DFT results

r2SCAN-D4//ωB97X-D3(BJ) gives the gas-phase ion-pair formation e⁻ + PtBr → Pt⁺ + Br⁻ + e⁻ (remark: not checked against measurements) a thermochemical threshold energy at 0 K of 8.84 eV. PBE0-D3(BJ)//ωB97X-D3(BJ) gives the gas-phase electron-impact dissociative ionization SeCl(NH2) + e⁻ → NH2⁺ + SeCl + 2e⁻ (remark: not checked against measurements) a thermochemical threshold energy at 0 K of 13.68 eV. PBE0-D3(BJ)//ωB97X-D3(BJ) predicts that the gas-phase dissociative electron attachment e⁻ + ZnHPh → ZnPh⁻ + H (remark: not checked against measurements) has a thermochemical threshold energy at 0 K of 2.12 eV. ωB97M-V//ωB97X-D3(BJ) predicts that the gas-phase dissociative ionization e⁻ + ZrMeCl → ZrCl + CH3⁺ + 2 e⁻ (remark: not checked against measurements; a ground state's spin is unsure) has a thermochemical threshold energy at 0 K of 12.86 eV. r2SCAN-D4//ωB97X-D3(BJ) gives the gas-phase dissociative electron attachment e⁻ + NsBu2 → CH3CH2CH(CH3)N⁻ + CH3CHCH2CH3 (parent molecule: di-sec-butylaminyl radical) (remark: not checked against measurements) a thermochemical threshold energy at 0 K of 2.53 eV. r2SCAN-D4//ωB97X-D3(BJ) predicts that the gas-phase dissociative ionization e⁻ + Hf(CH2Ph)Cl3 → HfCl3⁺ + CH2Ph + 2 e⁻ (remark: not checked against measurements) has a thermochemical threshold energy at 0 K of 10.57 eV. r2SCAN-D4//ωB97X-D3(BJ) predicts that the gas-phase dissociative ionization e⁻ + V(OMe)4 → V(OMe)3 + OCH3⁺ (rearranged) + 2 e⁻ (remark: not checked against measurements) has a thermochemical threshold energy at 0 K of 11.16 eV. B2GP-PLYP-D3(BJ)//ωB97X-D3(BJ) predicts that the gas-phase reaction e + AuCl3 → AuCl2 + Cl⁺ + 2e (remark: not checked against measurements) has a thermochemical threshold energy at 0 K of 14.17 eV. PBE0-D3(BJ)//ωB97X-D3(BJ) predicts that the gas-phase dissociative electron attachment e⁻ + Si2H5(NiPr2) → SiH3SiH2N(CH(CH3)2)CHCH3⁻ (rearranged) + CH3 (parent molecule: (diisopropylamino)disilane) (remark: not checked against measurements) has a thermochemical threshold energy at 0 K of 2.13 eV. B2GP-PLYP-D3(BJ)//ωB97X-D3(BJ) gives the gas-phase dissociative electron attachment e⁻ + WH3 → WH2⁻ + H (remark: not checked against measurements) a thermochemical threshold energy at 0 K of 2.22 eV. ωB97M-V//ωB97X-D3(BJ) predicts that the gas-phase dissociative ionization e⁻ + HfCl(NMe2)3 → HfCl(NMe2)2⁺ + NMe2 + 2 e⁻ (remark: not checked against measurements) has a thermochemical threshold energy at 0 K of 10.19 eV. B2GP-PLYP-D3(BJ)//ωB97X-D3(BJ) predicts that the gas-phase ion-pair dissociation e⁻ + C2H5 → C2H4⁺ + H⁻ + e⁻ (parent molecule: ethyl radical) (remark: not checked against measurements) has a thermochemical threshold energy at 0 K of 11.29 eV. r2SCAN-D4//ωB97X-D3(BJ) predicts that Fe(CO)3(NH3)⁻ formation through loss of neutral CO in DEA to gaseous Fe(CO)4(NH3) (remark: not checked against measurements; the double hybrid and the other functionals disagree) has a thermochemical threshold energy at 0 K of 0.47 eV. ωB97M-V//ωB97X-D3(BJ) gives the gas-phase ion-pair formation e⁻ + ReO2Me → ReO2⁻ + CH3⁺ + e⁻ (remark: not checked against measurements) a thermochemical threshold energy at 0 K of 10.60 eV. CCSD(T)//ωB97X-D3(BJ) gives electron-impact ion-pair formation from gas-phase CoCl(CO) producing CoCl⁻ and CO⁺ (remark: not checked against measurements) a thermochemical threshold energy at 0 K of 14.44 eV. r2SCAN-D4//ωB97X-D3(BJ) predicts that the gas-phase ion-pair formation e⁻ + TaEtCl2 → TaCl2⁻ + C2H5⁺ + e⁻ (remark: not checked against measurements; a ground state's spin is unsure) has a thermochemical threshold energy at 0 K of 9.83 eV. B2GP-PLYP-D3(BJ)//ωB97X-D3(BJ) predicts that dissociative electron capture by gaseous SiOCl to give SiO + Cl⁻ (remark: not checked against measurements) has a thermochemical threshold energy at 0 K of -1.68 eV. PBE0-D3(BJ)//ωB97X-D3(BJ) gives the gas-phase ion-pair formation e⁻ + SiMe3Et → SiMe2Et⁺ + CH3⁻ + e⁻ (remark: not checked against measurements) a thermochemical threshold energy at 0 K of 10.01 eV. PBE0-D3(BJ)//ωB97X-D3(BJ) gives H-atom loss on electron ionization of gaseous YHCl2 (products: YCl2⁺ + H + 2 e⁻) (remark: not checked against measurements) a thermochemical threshold energy at 0 K of 9.44 eV. ωB97M-V//ωB97X-D3(BJ) gives the gas-phase ion-pair formation e⁻ + CF3CH=CHF → CF3CHCF⁺ (rearranged) + H⁻ + e⁻ (parent molecule: (E)-1,3,3,3-tetrafluoropropene) (remark: not checked against measurements) a thermochemical threshold energy at 0 K of 10.95 eV. r2SCAN-D4//ωB97X-D3(BJ) gives the gas-phase dissociative electron attachment e⁻ + SiF3(NEtMe) → SiF2(NEtMe)⁻ + F (remark: not checked against measurements) a thermochemical threshold energy at 0 K of 5.24 eV. r2SCAN-D4//ωB97X-D3(BJ) gives the dissociative attachment process e + CHF=CF → H⁻ + C2F2 in the gas phase (parent molecule: 1,2-difluorovinyl radical) (remark: not checked against measurements) a thermochemical threshold energy at 0 K of 2.32 eV. PBE0-D3(BJ)//ωB97X-D3(BJ) predicts that the gas-phase ion-pair dissociation e⁻ + C2F5I → CF3CFI⁺ + F⁻ + e⁻ (parent molecule: pentafluoroiodoethane) (remark: not checked against measurements) has a thermochemical threshold energy at 0 K of 10.12 eV. ωB97M-V//ωB97X-D3(BJ) predicts that the gas-phase dissociative ionization e⁻ + AlMe(vinyl) → Al(vinyl) + CH3⁺ + 2 e⁻ (remark: not checked against measurements) has a thermochemical threshold energy at 0 K of 11.48 eV. ωB97M-V//ωB97X-D3(BJ) gives the gas-phase dissociative electron attachment e⁻ + AsF2Br → AsF2 + Br⁻ (remark: not checked against measurements) a thermochemical threshold energy at 0 K of -0.46 eV. ωB97M-V//ωB97X-D3(BJ) predicts that the gas-phase dissociative electron attachment e⁻ + Cu(hfac)(vtms) → Cu(vtms) + hfac⁻ (hfac: hexafluoroacetylacetonato, vtms: vinyltrimethylsilane) (remark: not checked against measurements) has a thermochemical threshold energy at 0 K of 1.15 eV. ωB97M-V//ωB97X-D3(BJ) gives the gas-phase dissociative ionization e⁻ + ZrCl3(OtBu) → ZrCl2(OtBu)⁺ + Cl + 2 e⁻ (remark: not checked against measurements) a thermochemical threshold energy at 0 K of 11.96 eV. PBE0-D3(BJ)//ωB97X-D3(BJ) gives the gas-phase dissociative electron attachment e⁻ + BuPO3H2 → nBu⁻ + PO(OH)2 (parent molecule: butylphosphonic acid) (remark: not checked against measurements) a thermochemical threshold energy at 0 K of 3.93 eV. PBE0-D3(BJ)//ωB97X-D3(BJ) predicts that the gas-phase dissociative ionization e⁻ + CoOBr → CoO + Br⁺ + 2 e⁻ (remark: not checked against measurements) has a thermochemical threshold energy at 0 K of 15.32 eV. r2SCAN-D4//ωB97X-D3(BJ) gives the gas-phase dissociative ionization e⁻ + Mo(allyl)(CO) → Mo(CO)⁺ + allyl + 2 e⁻ (remark: not checked against measurements; a ground state's spin is unsure) a thermochemical threshold energy at 0 K of 9.42 eV. r2SCAN-D4//ωB97X-D3(BJ) predicts that the gas-phase DEA pathway from MoF4(OH) to the fragment anion OH⁻ and its neutral counterpart MoF4 (remark: not checked against measurements) has a thermochemical threshold energy at 0 K of 1.98 eV. r2SCAN-D4//ωB97X-D3(BJ) predicts that the gas-phase dissociative ionization e⁻ + ZnF(acac) → Zn(acac)⁺ + F + 2 e⁻ (acac: acetylacetonato) (remark: not checked against measurements) has a thermochemical threshold energy at 0 K of 12.17 eV.